At the LDA level, a (112̄0)-oriented surface of gallium aluminum nitride Ga₃AlN₄ in R3m, #160 (film thickness 7.9 Å) shows a valence band maximum below the vacuum level of 5.91 eV. According to r2SCAN, the (010) surface of CdZn4Se4Te in Imm2 (8.2 Å film) has a valence band maximum below the vacuum level of 5.23 eV. At the HSE06 level, a (0001)-oriented surface of silver zirconium chloride Ag₂ZrCl₆ in R3̄, #148 (film thickness 5.8 Å) shows a valence band maximum below the vacuum level of 8.07 eV. At the N12-SX level, a slab model of the (112̄0) surface of potassium zinc phosphide KZnP (around 8 angstroms thick, outermost potassium swapped out for cesium) shows a valence band maximum below the vacuum level of 3.25 eV. At the r2SCAN+SOC level, a sheet of AlSiTe in R-3m (1 layer) shows a valence band maximum below the vacuum level of 5.06 eV. According to BEEF-vdW, the silver indium disulfide (100) surface in Pmn2₁, #31 (film thickness 8.2 Å) has a valence band maximum below the vacuum level of 6.08 eV. At the LDA level, the cesium tetrafluoroantimonate (100) surface in C2, #5 (film thickness 15.1 Å) shows a valence band maximum below the vacuum level of 6.87 eV. According to WC, the (11-20) surface of MgBe2P2 in P-3m1 (9.1 Å film) has a valence band maximum below the vacuum level of 4.99 eV. According to HSE12, the barium zinc oxysulfide (112̄0) surface in P3m1, #156 (film thickness 4.0 Å) has a valence band maximum below the vacuum level of 5.22 eV. At the BEEF-vdW level, the Al₆P₅Sb (100) surface in C2, #5 (film thickness 11.8 Å) shows a valence band maximum below the vacuum level of 5.57 eV. At the vdW-DF3-opt2 level, the silver orthosilicate (001) surface in P4₂/n, #86 (film thickness 7.0 Å) shows a valence band maximum below the vacuum level of 6.46 eV. At the SCAN+rVV10 level, the AlGa₅P₄As₂ (010) surface in Cm, #8 (film thickness 17.5 Å) shows a valence band maximum below the vacuum level of 5.46 eV.